Calculated properties

compound	symmetry	system	method	remark	result
Rh(acac)(CO)2(a) → Rh(CO)2(a) + acac(a) on Al-covered Rh(111), 11.4 Al per nm²	-	1.57 nm² cell, acac: acetylacetonate	harmonic transition-state theory on rev-vdW-DF2	this method missed its lab check on clean surfaces' barriers; the layer has a lower arrangement that the search missed; the barrier may be far too high, as the path may not begin at the reactant's lowest pose; the surface itself rearranges; the layer rearranges into a higher form than its reference, and a lower one may exist; the search may have missed a lower arrangement of the layer; may be too fast, as any rise to the separated fragments isn't counted	log10 of the reaction probability per collision from the gas (300 °C) 0.0
amorphous indium gallium zinc oxide with an atomic ratio of In:Ga:Zn = 1:2:1	-	O atom (bonded to 2 Ga and 1 Zn; 2.91 Å from the defect) at interstitial H (charge -1; as H on metal; nearest metals Ga at 1.6 Å, Zn at 2.2 Å, Zn at 2.6 Å, Ga at 3.1 Å and Ga at 3.2 Å)	HSE06 on r²SCAN geometries	such values missed their lab check; a learned potential made the glass; usually not the lowest form at this charge; includes a lasting rearrangement of the glass	quadrupole coupling C_Q of ¹⁷O 5.20 MHz
clean Si(001)-(2×1) surface	-	gain peak (mostly the Ge-H stretch of GeH2 bonded to Ge) in the infrared difference spectrum (after less before, reacting groups only, field normal to the surface, 20 cm-1 line width) of the step Ge2H6(g) → Ge2H5* + H* (at the two atoms of one dimer (bare Si and bare Ge)), in-plane cell area of 2.4 nm²	r²SCAN+rVV10	the product may have lower forms	harmonic wavenumber 2068 cm-1
monoclinic HfO2	P21/c	C on O's site next to W on Hf's site, charge -2, spin 1, on the O site with 4 Hf at a mean 2.20 Å, about C1 symmetry, nucleus: W with 1 C at 2.04 Å and 6 O at 2.07 to 2.23 Å, part of the defect and with the most spin	DD-PBE0 on HSE06 geometries	transition-metal guests' couplings missed their lab check; the orbital term is left out, and may be large; the isotropic part lacks core polarization	axial ¹⁸³W hyperfine coupling b (A∥ = a + 2b) -9.19 MHz
gaseous Co(EtCp)H	-	name: (ethylcyclopentadienyl)hydridocobalt	G0W0@ωB97X-D3(BJ)//ωB97X-D3(BJ)	not checked against measurements	binding energy of occupied level 25 (counted from the highest, with levels of like energy grouped) 14.7 eV; binding energy of occupied level 26 (counted from the highest, with levels of like energy grouped) 15.5 eV; binding energy of occupied level 27 (counted from the highest, with levels of like energy grouped) 16.9 eV; binding energy of occupied level 28 (counted from the highest, with levels of like energy grouped) 17.8 eV; binding energy of occupied level 29 (counted from the highest, with levels of like energy grouped) 18.2 eV; binding energy of occupied level 30 (counted from the highest, with levels of like energy grouped) 20.5 eV
AlI2* → AlI* + I* on the Al-terminated Ni2Al3(10-11) surface	-	-	optB88-vdW//rev-vdW-DF2	the same calculation in rev-vdW-DF2 missed its lab check	activation barrier from the adsorbed reactant 0.16 eV
Sn-doped MgZnO2 (Pmc2₁), 12.5% Sn_Mg, 2.6×10²¹ cm⁻³	-	ordered alloy phase, periodic dopants in the neutral charge state, undoped r2SCAN lattice vectors, spin-orbit effects omitted	r²SCAN	not checked against measurements; the host is distorted throughout the cell	theoretical mean energy of the lowest impurity band in the gap (above the valence band edge) 0.14 eV; theoretical bottom of the lowest impurity band in the gap (above the valence band edge) 0.04 eV; theoretical top of the lowest impurity band in the gap (above the valence band edge) 0.22 eV; filling of the lowest impurity band in the gap 100 %; share on Sn of the lowest impurity band in the gap 0.0 %; share on Sn's neighbors of the lowest impurity band in the gap 21 %
2H-MoTe2 (P63/mmc) substitutionally doped with bromine to 4.1×10²⁰ cm⁻³ (1.56% of the tellurium sites)	-	bulk van der Waals crystal, ordered neutral dopants, lattice fixed at undoped-host r2SCAN+rVV10 values, 3m site	r²SCAN on r²SCAN+rVV10 geometries	the same calculation in HSE06 missed its lab check; another form is close in energy, and other methods may prefer it	change from spin-orbit coupling in the optical effective mass (undoped host with as many electrons in rigid bands) 2 %
vacant O site near the boundary between non-crystalline La2O3 and non-crystalline SiO2	-	1.2 Å into the amorphous SiO2 from interface 1, total charge 0, reaction: Si-Si + HF → Si-F + H-Si	r²SCAN + harmonic transition-state theory	one path at one site in one model; may include a change elsewhere in the stack; only H's modes are counted; no tunnelling; not checked against measurements	kinetic isotope effect on the forward rate, hydrogen over deuterium (at 125 °C) 3.5; kinetic isotope effect on the forward rate, hydrogen over deuterium (at 400 °C) 2.2
amorphous In-Ga-Zn oxide (In:Ga:Zn = 1:3:6)	-	Zn atom (neighbours O at 1.90, 1.91, 1.92 and 2.33 Å; nearest metal Zn at 2.76 Å; 2.14 Å from the defect) at an O vacancy (charge +2; the missing O was bonded to 1 Ga and 3 Zn; nearest metals Zn at 2.0 Å, Zn at 2.1 Å, Zn at 2.1 Å, Ga at 2.5 Å and Zn at 3.2 Å)	r²SCAN	such values missed their lab check; a learned potential made the glass	quadrupole coupling C_Q of ⁶⁷Zn 36.9 MHz; field-gradient asymmetry η 0.21
amorphous indium gallium zinc oxide with an atomic ratio of In:Ga:Zn = 1:3:2	-	O atom (bonded to 1 In, 1 Ga and 1 Zn; 3.77 Å from the defect) at interstitial H (charge -1; as H on metal; nearest metals Ga at 1.6 Å, Zn at 2.3 Å, Zn at 2.4 Å, Ga at 2.7 Å and Zn at 3.1 Å)	LAK on r²SCAN geometries	such values missed their lab check; a learned potential made the glass; usually not the lowest form at this charge	quadrupole coupling C_Q of ¹⁷O 6.04 MHz
TaN	P-62m	P trapped at a vacancy of Ta, the lowest of the inequivalent Ta sites, P next to 3 N	r²SCAN	rough, from a coarse k-mesh	relaxation volume -2.9 Å³
thermal atomic layer deposition of molybdenum on Mo(110) from Mo(η3-allyl)Cp(CO)2 with H2 as the co-reactant	-	doses: 10 Pa for 2 s then 100 Pa for 10 s, with 5 s purges	a mean-field microkinetic model on rev-vdW-DF2 (worse than guessing on published processes)	this model missed its lab check; the precursor already loosens a ligand as it lands; the model has no sink for the precursor's carbon, so any that stays limits growth; no growth of Mo, with solid MoC favoured; that may be false, as this functional puts deposition too far uphill	net Mo growth per cycle (100 °C) 0.00 atoms/nm²
Si(001)-(2×1):Cl	-	reaction BH3(g) + Cl* → BH2* + HCl(g) (exchange with a surface group; the two bonds swap partners) at a surface Ge atom next to Ge, A = 2.36 nm² per surface cell	r²SCAN+rVV10	not checked against measurements	reaction energy (from the separated reactants to the separated products) 0.42 eV
step Ir(CH2CHCH2)(CO)3* + H* → Ir(CO)3* + CH3CHCH2* on Ir(211) with a preadsorbed H coverage of 5.5 nm⁻²	-	in-plane cell area 1.82 nm²	harmonic transition-state theory on r²SCAN+rVV10//rev-vdW-DF2	the same calculation in rev-vdW-DF2 missed its lab check on clean surfaces' barriers; an adsorbed state may be short-lived; it may split as it lands; only an estimate, as no saddle converged; may be too fast, as any rise to the separated fragments isn't counted	log10 of the forward rate constant in s⁻¹ (200 °C, per site at unit coverages) 5.7; log10 of the forward rate constant in s⁻¹ (300 °C, per site at unit coverages) 6.9; log10 of the forward rate constant in s⁻¹ (400 °C, per site at unit coverages) 7.7
gaseous Cu(acac)(NCMe)	-	name: (acetonitrile)(acetylacetonato)copper	PBE0-D3(BJ)//ωB97X-D3(BJ)	not checked against measurements	anion vertical detachment energy (the anion is rearranged) 1.97 eV
stibnite diantimony trisulfide	-	point defect Si_i	r²SCAN+rVV10 with HSE06 band edges	a lower state may be missing; such peaks were too low in GaN	emission peak if radiative (hole capture at charge +3) 0.69 eV
tetragonal SrTiO3	I4/mcm	Ru on Ti's site, charge +2, spin 1, about C1 symmetry, nucleus: O with 1 Ru at 1.88 Å, 1 Ti at 2.12 Å and 2 Sr at 2.70 to 2.73 Å, 1.88 Å from the atom with the most spin	HSE06	some of the distortion may be the host's own	net p spin on the atom (in its PAW sphere) 0.068 electrons
adsorbed MoO2Cl2 on clean NiO(100)	-	coverage 0.73 × 10¹⁴ cm⁻², molecular state	r²SCAN+rVV10	no Hubbard U	deformation energy of the surface 0.79 eV; deformation energy of the adsorbate 1.64 eV; interaction energy of the deformed adsorbate and surface -4.45 eV; nonlocal dispersion term of the adsorption energy -0.49 eV; zero-point energy change on adsorption 0.03 eV; highest harmonic wavenumber of the adsorbate 923 cm-1
Si dangling bond (backed by three C) with N in place of the Si near the interface of SiO2 on the polar faces of 4H-SiC (model 2)	-	4H-SiC(0001) Si-face/SiO2, interface no. 1, 0.8 Å on the semiconductor side	HISS	one site in one model; shallow levels aren't counted	stable charge with the Fermi level at the VBM of 4H-SiC 1 e; stable charge with the Fermi level at the CBM of 4H-SiC -1 e
zinc-blende boron nitride	-	point defect Au_i	r²SCAN with HSE06 band edges	a lower state may be missing; a further charge may be stable; the guest may have taken a host atom's site	lowest stable charge -1 e
gallium(III) antimonide	-	interstitial F diffusion, path: the lowest for long-range travel, charge -1	HSE06	not checked against measurements	lowest principal value of the saddle's elastic dipole less the ground state's orientation average (positive if it expands the crystal) -3.7 eV; middle principal value of the saddle's elastic dipole less the ground state's orientation average (positive if it expands the crystal) 2.3 eV; highest principal value of the saddle's elastic dipole less the ground state's orientation average (positive if it expands the crystal) 2.3 eV
α-cristobalite SiO2(101) with a single-silanol surface concentration of 4.9 × 10¹⁴ cm⁻²	-	reaction O-H* + In(acac)3 → O-In(acac)2* + Hacac (first ligand exchange), in-plane supercell area of 1.63 nm²	rev-vdW-DF2//r²SCAN+rVV10	r2SCAN+rVV10 missed its lab check on barriers; a higher saddle may lie on the way	activation barrier (from the adsorbed state) 0.37 eV; transition-state energy (relative to the separated reactants) -1.03 eV; reverse barrier (from the adsorbed products) 0.27 eV; overall barrier (largest rise from any state to a later one, desorption included) 0.85 eV
interstitial H near the interface of pseudomorphic Al0.25Ga0.75As on GaAs(001)	-	2.8 Å into the Al0.25Ga0.75As from interface 1, bonded to 1 As + 1 Ga at charge +1, bonded to 1 Al at charge -1	HISS	one site in one model; its depth differs with its charge; the same calculation in HSE06 missed its lab check	transition level above valence band of GaAs (+1/-1) 0.88 eV